{"compound": "monoclinic HfO2", "space_group": "P21/c", "system": "W on Hf's site, net spin 2 μB at charge 0 and 3 μB at charge -1", "method": "r2SCAN meta-GGA", "ΔQ (0/-1) [amu^½ Å]": 3.69, "maximum ionic displacement between the 0 and -1 charge states [Å]": 0.31}
{"compound": "beta-Si₃N₄", "space_group": "P6₃/m", "system": "N self-interstitial (Nᵢ), spin state with total moment 1 μB for defect charge -2 and 0 μB for defect charge -3, metastable form of the defect at charge -3", "method": "r2SCAN meta-GGA", "remark": "one charge is never the lowest (negative U)", "ΔQ (-2/-3) [amu^½ Å]": 5.17, "maximum ionic displacement between the -2 and -3 charge states [Å]": 0.73}